First-principles data

formula & space group & functional & result & measured \\
\hline
Nd₃ZnO & Cmcm & r2SCAN & ρ 7.26 g/cm3; energy relative to the most stable decomposition products 2 meV/atom; electronic density of states at the Fermi level N(EF) 0.67 per eV per atom & - \\
Na₃BP₂ & P2₁/c & r2SCAN & ρ 1.72 g/cm3; energy relative to the most stable decomposition products 6 meV/atom; atomisation energy per atom 3.17 eV atom⁻¹ & density = 1.696 g/cm³ (monoclinic, single crystal, X-ray density) \\
Pt₂Se₃ & R3̄m & optB86b-vdW & ρ 10.31 g/cm3; energy relative to the most stable decomposition products 7 meV/atom; electronic density of states at the Fermi level N(EF) 0.29 per eV per atom & - \\
ScTa₅C₅ & C2/m & r2SCAN & ρ 12.64 g/cm3; energy relative to the most stable decomposition products 28 meV/atom; atomisation energy per atom 8.19 eV atom⁻¹; electronic density of states at the Fermi level N(EF) 0.27 per eV per atom & - \\
iron tellurate (Fe₂TeO₆) & P4₂/mnm & r2SCAN & ρ 5.75 g/cm3; energy relative to the most stable decomposition products -74 meV/atom; atomisation energy per atom 4.61 eV atom⁻¹ & - \\
Sr2InAl3 & Cm & r2SCAN & ρ 3.91 g/cm3; energy relative to the most stable decomposition products 9 meV/atom; atomisation energy per atom 3.17 eV atom⁻¹; electronic density of states at the Fermi level N(EF) 0.20 per eV per atom & - \\
Mg3HfIr4 & Im-3m & r2SCAN & ρ 13.83 g/cm3; energy relative to the most stable decomposition products 23 meV/atom; atomisation energy per atom 5.64 eV atom⁻¹; electronic density of states at the Fermi level N(EF) 0.27 per eV per atom & - \\
KGaTe₂ & I4̄2d & r2SCAN+rVV10 & ρ 4.29 g/cm3; energy relative to the most stable decomposition products 51 meV/atom; atomisation energy per atom 3.01 eV atom⁻¹ & - \\
Pt₃Cd₂ & I4/mmm & r2SCAN & ρ 16.20 g/cm3; energy relative to the most stable decomposition products 32 meV/atom; atomisation energy per atom 4.14 eV atom⁻¹; electronic density of states at the Fermi level N(EF) 0.38 per eV per atom & - \\
Ta₃W₂ & I4/mmm & r2SCAN+rVV10 & ρ 17.89 g/cm3; energy relative to the most stable decomposition products 4 meV/atom; atomisation energy per atom 8.45 eV atom⁻¹; electronic density of states at the Fermi level N(EF) 0.85 per eV per atom & - \\
ThTa₂O₇ & C2/m & r2SCAN & ρ 9.37 g/cm3; energy relative to the most stable decomposition products -18 meV/atom; atomisation energy per atom 7.61 eV atom⁻¹ & - \\
PtAg₃ & Pm3̄m & r2SCAN & ρ 12.94 g/cm3; energy relative to the most stable decomposition products 27 meV/atom; atomisation energy per atom 3.58 eV atom⁻¹; electronic density of states at the Fermi level N(EF) 0.30 per eV per atom & - \\
calcium hafnate (CaHfO₃) & Cmcm & r2SCAN & ρ 7.12 g/cm3; energy relative to the most stable decomposition products 65 meV/atom; atomisation energy per atom 6.98 eV atom⁻¹ & - \\
Tb₄IrAg & F4̄3m & r2SCAN & ρ 10.12 g/cm3; energy relative to the most stable decomposition products 0 meV/atom; electronic density of states at the Fermi level N(EF) 0.88 per eV per atom & - \\
rock-salt lead polonide & - & r2SCAN+rVV10 & ρ 9.54 g/cm3; energy relative to the most stable decomposition products -143 meV/atom; atomisation energy per atom 3.11 eV atom⁻¹ & density = 9.6 g/cm³ (halite) \\
Mg₃Au₂In & P3̄m1 & r2SCAN & ρ 8.51 g/cm3; energy relative to the most stable decomposition products 34 meV/atom; atomisation energy per atom 2.85 eV atom⁻¹; electronic density of states at the Fermi level N(EF) 0.25 per eV per atom & - \\
Sr₃Sc₂Ge₃O₁₂ & Ia3̄d & r2SCAN & ρ 4.82 g/cm3; energy relative to the most stable decomposition products -44 meV/atom; atomisation energy per atom 5.86 eV atom⁻¹ & - \\
CaV₂O₅ & Pmmn & r2SCAN+U & ρ 3.69 g/cm3; energy relative to the most stable decomposition products -16 meV/atom & - \\
MgBeSe2 & I-42d & r2SCAN+rVV10 & ρ 3.76 g/cm3; energy relative to the most stable decomposition products 53 meV/atom; atomisation energy per atom 3.93 eV atom⁻¹ & - \\
chalcopyrite MgSnP₂ & - & r2SCAN & ρ 3.40 g/cm3; energy relative to the most stable decomposition products -10 meV/atom; atomisation energy per atom 3.35 eV atom⁻¹ & - \\
Cu₁₂Al₃Si & P4/mmm & r2SCAN & ρ 7.61 g/cm3; energy relative to the most stable decomposition products 14 meV/atom; electronic density of states at the Fermi level N(EF) 0.27 per eV per atom & - \\
Sc2Co3Al & R-3m & r2SCAN & ρ 5.55 g/cm3; energy relative to the most stable decomposition products 13 meV/atom; atomisation energy per atom 4.67 eV atom⁻¹; electronic density of states at the Fermi level N(EF) 0.59 per eV per atom & - \\
ordered Mg₀.₅Hg₀.₅Te & I4̄2d & r2SCAN & ρ 5.75 g/cm3; energy relative to the most stable decomposition products 14 meV/atom; atomisation energy per atom 2.29 eV atom⁻¹ & - \\
PrZnSbO & P4/nmm & HSE06 & ρ 6.73 g/cm3; energy relative to the most stable decomposition products -66 meV/atom & - \\